Simulation summary

[DFT (r2SCAN)] Mg substituting for Cu at the (211) twin boundary in θ-CuAl2, substituting for Cu 3.1 Å from the boundary plane, one solute atom per 0.74 nm² (remark: not checked against measurements; a lower, rearranged form isn't counted): ΔE_seg from a substitutional site in bulk CuAl2 (negative = attractive) = 0.25 eV